Calculated properties

[DFT-HSE06] GdPdTl(10-10) surface (P-62m), 13.3 Å film: net moment = 2.46 μB/atom
[DFT-PBEsol] EuZn2SiGe (Cmcm): net moment = 1.38 μB/atom
[DFT-HSE06] NiMoO4 (Cmcm), (110) surface, 14.1 Å film (remark: doubtful): net moment = 0.33 μB/atom
[DFT-PBEsol] CoPdMnNi (C2/m): net moment = 0.84 μB/atom
[DFT-PBEsol] CoMnS3(010) surface (P21/m), 9.8 Å film (remark: doubtful): net moment = 0.23 μB/atom
[DFT-r2SCAN] Nb2Co3Cu(110) surface (Ama2), 8.5 Å film: net moment = 0.89 μB/atom
[HSE12] K2MnGeF6(10-10) surface (R-3), 5.2 Å film: net moment = 0.50 μB/atom
[DFT (LDA)] Co3Ni2 (R-3m), (10-11) surface, 6.3 Å film: net moment = 1.28 μB/atom
[DFT-PBEsol] YHf2N3, (11-20)-oriented slab, about 10 Å thick (on the ordered crystal's own axes), with Er for the outermost Y (remark: doubtful): net moment = 0.20 μB/atom
[DFT-HSE06] neptunium monotelluride(110) surface (Fm-3m), 4.3 Å film: net moment = 2.50 μB/atom
[DFT-r2SCAN] Y3MnAl3Si2(10-10) surface (P-62m), 17.7 Å film (remark: not the ground state): net moment = 0.30 μB/atom
[DFT-PBEsol] VCo4Ga3(100) surface (I4/mmm), 8.0 Å film: net moment = 0.00 μB/atom
[HSE06+D3(BJ)] VSn2S2Se4 (Cm), 2D sheet, 2 layers: net moment = 0.11 μB/atom
[DFT-HSE06] EuRu2As2(101) surface (I4/mmm), 7.7 Å film: net moment = 1.57 μB/atom
[DFT (LDA)] TiNb2Mn3 (P4/mmm) (remark: doubtful): net moment = 0.00 μB/atom
[DFT-r2SCAN] VCrPt6 (P4/mmm): net moment = 0.54 μB/atom
[DFT-HSE06] Fe13Si2 (C2/m), (001) surface, 14.0 Å film: net moment = 2.42 μB/atom
[DFT-r2SCAN] RuCoCu(10-10) surface (P-3m1), 8.9 Å film: net moment = 0.81 μB/atom
[DFT-r2SCAN] manganese(IV) oxide(001) surface (Fd-3m), 6.0 Å film (remark: not the ground state): net moment = 1.00 μB/atom
[r2SCAN+D3(BJ)] VTeI (P21/m), 2D sheet, 1 layer: net moment = 0.67 μB/atom
[DFT-HSE06] RuCo2Ni2Al5 (Cm): net moment = 0.24 μB/atom
[DFT-r2SCAN] Fe3Pt, (100)-oriented slab, about 7 Å thick, with Mo for the outermost Fe (remark: doubtful): net moment = 1.00 μB/atom
[DFT-PBEsol] NbVCo2(110) surface (P4/mmm), 5.9 Å film (remark: doubtful): net moment = 0.00 μB/atom
[DFT-HSE06] CoCu3Al4(110) surface (P4/mmm), 8.2 Å film: net moment = 0.15 μB/atom
[HSE12] MnCoGa (I4mm), (100) surface, 5.9 Å film: net moment = 1.95 μB/atom
[DFT-PBEsol] Fe2Pt2PdNi2 (C2/m): net moment = 1.15 μB/atom
[DFT-PBEsol] MnPt2Al4(10-11) surface (R-3m), 10.8 Å film: net moment = 0.29 μB/atom
[HISS] KGdS2 (R-3m): net moment = 1.75 μB/atom
[DFT-PBEsol] Fe3Co2Si3 (Cmmm): net moment = 0.74 μB/atom
[DFT-PBEsol] CoNi2Cu2(0001) surface (P-3m1), 10.2 Å film: net moment = 0.55 μB/atom
[DFT-PBEsol] Cs2NaFeH6(11-20) surface (P-3m1), 9.2 Å film: net moment = 0.10 μB/atom
[DFT (LDA)] ordered Hf0.5Zr0.5TaSi, (100)-oriented slab, about 8 Å thick, with Mo for the outermost Ta: net moment = 0.03 μB/atom